Calculated properties

compound & space group & case & method & theoretical smallest direct gap [eV] \\
\hline
KBiSeTe & R3m, rhombohedral & - & HSE06 hybrid DFT & 1.970 \\
rubidium silver bismuth bromide Rb$_2$AgBiBr$_6$ & Fm$\bar{3}$m, cubic & uniaxial ε_[111] = +2%, ε$_⊥$ = 0 & GGA-PBEsol & 2.200 \\
InAl$_3$BN$_5$ & Cm, monoclinic & - & HSE06 hybrid DFT & 3.498 \\
C$_2$H$_6$Hg & P2$_1$/c, monoclinic & applied [001]–[010] shear of +1.12% & DD-r2SCANH & 6.908 \\